compound; symmetry; system; method; remark; result
amorphous InGaZnO₄ surface model (OH coverage = 6.9 nm⁻²); -; band of the Ga-O stretch of OH bonded to Ga (one mode per cell) at the reacting site after the step O-H* + O-ZnEt* → (O)2Zn* + C2H6 (earlier: ZnEt2 binds at O-H and loses Et as C2H6), simulation cell of 1.2 nm²; rev-vdW-DF2; "not checked against measurements; one small patch, and a learned potential made the glass; the product may have lower forms"; IR intensity per cell with the field normal to the surface 0.6 km/mol
cubic BN; -; vacancy–hydrogen defect pair (V_N–Hᵢ), charge +1, spin 1/2, about C3v symmetry, nucleus: B with 4 N at 1.55 to 1.56 Å, 3.51 Å from the atom with the most spin, mean of 3 alike; DD-PBE0 on HSE06 geometries; -; "a_iso(¹¹B) 6.72 MHz; ¹¹B anisotropic hyperfine constant b (A∥ = a + 2b) 1.00 MHz; ¹¹B nuclear quadrupole coupling eQV_zz/h -0.08 MHz; integrated spin magnetization in the atom's Voronoi volume 0.007 electrons"
fluorine-terminated (101) surface of α-cristobalite SiO₂ with 4.9 F atoms/nm²; -; C atom (bonded to H, O and 2 C) of intact adsorbed AlMe2(OiPr), surface concentration Γ = 0.61 nm⁻²; r2SCAN ΔSCF on r2SCAN+rVV10 geometries; not checked against measurements; "C 1s XPS chemical shift vs. C bonded to H, O and 2 C in gaseous dimethylaluminium isopropoxide 1.37 eV; initial-state part of the C 1s shift (relative to C bonded to H, O and 2 C in gaseous AlMe2(OiPr)) 1.94 eV; screening (final-state) part of the C 1s binding-energy shift vs. C bonded to H, O and 2 C in gas-phase dimethylaluminum isopropoxide -0.57 eV"
reaction of W(C₆H₆)₂ vapor with 6 equiv of H₂ gas yielding solid tungsten and 6 equiv of C₂H₄ gas; -; -; ωB97M-V with measured sublimation enthalpies; this method missed its lab check; heat of reaction at 298 K (ΔH) -1.42 eV
IrSi; Pnma, orthorhombic; lanthanum diffusion via vacancies, Si sublattice, paired with V_Si, lattice parameters b < a < c, rich limits at the elemental references or the onset of spontaneous vacancy formation, other compounds not considered; r²SCAN; "this method missed its lab check; may not be converged with the cell's size; an upper bound; diffusion in real samples may be far faster"; "activation energy for diffusion including vacancy formation in the iridium-rich limit 1.67 eV; activation energy for diffusion including vacancy formation in the silicon-rich limit 3.13 eV"
In-Ga-O in the amorphous phase (In:Ga at. ratio 2:1); -; "O atom (bonded to 4 In; 3.99 Å from the defect) at interstitial H (charge -1; as H on metal; nearest metals In at 2.0 Å, In at 2.0 Å, Ga at 3.0 Å, Ga at 3.2 Å and In at 3.5 Å)"; r²SCAN; "not checked against measurements; a learned potential made the glass; usually not the lowest form at this charge; includes a lasting rearrangement of the glass; without the cell's charged background, about 0.2 eV higher per unit of positive charge; with the core hole its sign may differ"; "ΔE_B(O 1s, initial state) with respect to the pristine-film O average -0.29 eV; initial-state chemical shift of the O 1s XPS binding energy from the same atom's defect-free value 0.01 eV"
Ni interstitial in a-TiSi₂O₆; -; q = 0 e, averaged over the simulation cells; DD-PBE0 on r2SCAN geometries; "not checked against measurements; a learned potential made the glass; an electronic state is unsure"; barrier for 10 Å migration out of its deepest site 1.21 eV
ligand-exchange pathway from Ti(CH₃)I₃ + Al(CH₃)₃ to Ti(CH₃)₂I₂ + Al(CH₃)₂I in the gas phase; -; -; transition-state theory with Eckart tunneling on PBE0-D3(BJ)//ωB97X-D3(BJ); "not checked against measurements; a lower saddle may exist; overstated, as the saddle lies below the reactants"; "log10 rate constant (cm3 molecule-1 s-1, 100 °C, high-P limit) -14.0; log10 rate constant (cm3 molecule-1 s-1, 200 °C, high-P limit) -14.2; log10 rate constant (cm3 molecule-1 s-1, 300 °C, high-P limit) -14.3; log10 rate constant (cm3 molecule-1 s-1, 400 °C, high-P limit) -14.4"
zinc-blende ZnSe; F-43m, cubic; zinc-site vacancy (VZn), total magnetic moment 1 μB for q = -1 and 0 μB for q = -2; HSE06; -; "(-1/-2) CTL above the VBM 0.66 eV; (-1/-2) CTL below the CBM 1.76 eV"
Ti₂N; P4₂/mnm, tetragonal; migration of the rhenium interstitial; r²SCAN; -; "m_Re at the TS 0 μB; saddle-point relaxation volume 15.6 Å^3; shortest Re-Ti interatomic distance at the saddle point 2.22 Å; shortest Re-N interatomic distance at the saddle point 2.34 Å"
third transition state in the aqueous cleavage of the Si-Ge bond of Si(OH)2-Ge on an edge of a ten-atom cage cut from silicon and capped with H, as on a (100) face, with Si elsewhere (a cluster model of SiGe) by F⁻; -; "3 further explicit waters, etchant at 1 mol/L, associative path; at this point: H transfer"; B3LYP-D4/C-PCM; -; "d(Si–Ge) for the bond to the leaving group 4.144 Å; modulus of the imaginary frequency ω_i 1441 cm^-1"
HfZrO₄; Pc, monoclinic; strontium–tantalum defect pair (SrHf–TaHf), polar orthorhombic, layer-by-layer Hf/Zr ordering on (001), defect charge -1; r²SCAN; such values missed their lab check; "ΔE_B(O 1s) w.r.t. perfect bulk (initial-state approx., 1 atom, 1.0 Å from defect center) 0.25 eV; ΔE_B(O 1s) w.r.t. perfect bulk (initial-state approx., 1 atom, 2.3 Å from defect center) -0.49 eV; initial-state O 1s ΔBE referenced to the defect-free host (1 atom, distance to defect center 2.5 Å, algebraic minimum over 2 nonequivalent sites at that distance) -0.71 eV; initial-state chemical shift of the oxygen 1s binding energy, referenced to the perfect lattice, for the atom with the higher value of 2 distinct kinds lying 2.5 Å from the centre of the defect 0.17 eV; initial-state O 1s ΔBE referenced to the defect-free host (1 atom, distance to defect center 2.6 Å, algebraic minimum over 2 nonequivalent sites at that distance) -0.12 eV; initial-state chemical shift of the oxygen 1s binding energy, referenced to the perfect lattice, for the atom with the higher value of 2 distinct kinds lying 2.6 Å from the centre of the defect 0.22 eV"
cubic In₂O₃; -; fluorine–vacancy defect pair (FO–VIn), In site with 6 O ligands, mean bond length 2.19 Å, net spin moment 1 μB when the charge is -1 and 0 μB when it is -2; r²SCAN; "one charge is never the lowest (negative U); the host also self-traps holes; from an extrapolated curve; such barriers missed their lab check, and real ones can be far lower"; classical barrier to hole trapping by the defect in charge state -2, from configuration-coordinate curves 0.21 eV
HfO₂ in non-crystalline form; -; one triplet O2 molecule; PBE0-D3(BJ) on r2SCAN+rVV10 geometries; "not checked against measurements; a learned potential made the glass; the search can miss sites where the gas takes an electron or reacts; for the intact gas, which may also react with the glass; may be too low, as a cell with no path isn't counted; in some cells the gas only turns or shifts at the saddle, or the gas is partly an ion, which semilocal DFT favours, or some of the gas's spin passes to the glass, or a lower path may be missing, or the top is approximate, as no saddle converged"; "median permeation barrier over 4 cells (highest point on the lowest-barrier path through the glass, relative to the free gas) 4.17 eV; median migration energy E_m of 4 model cells (deepest site to the peak of the lowest-barrier path across the glass) 2.86 eV"
As-terminated In₀.₅Ga₀.₅As(001)/Al₂O₃ heterostructure; -; "As atom (bonded to 1 H at 1.51 Å, 1 Al at 2.45 Å, 1 Ga at 2.53 Å and 1 In at 2.66 Å; bonded to the added H; 1.4 Å into the In0.5Ga0.5As from the interface) at a regular As-As bond with added 2 H (charge +2; 1.1 Å into the In0.5Ga0.5As from the interface) in a stack"; r2SCAN ΔSCF on HSE06 geometries; "atoms' shifts narrowly missed their lab check; one small model of the interface; the alloy is an ordered stand-in; atoms move off their sites"; As 3d binding energy shift referenced to the average in the interior of defect-free In₀.₅Ga₀.₅As 0.87 eV
BeTe; F-43m, cubic; brittle cleavage parallel to the (100) crystallographic plane, split across an interplanar gap of 1.42 Å, exposing beryllium on one face and tellurium on the opposite face; PBEsol on rescaled r2SCAN geometries; not checked against measurements; ideal cleavage strength (rigid separation, estimated at the opening where the r2SCAN stress peaks) 22.7 GPa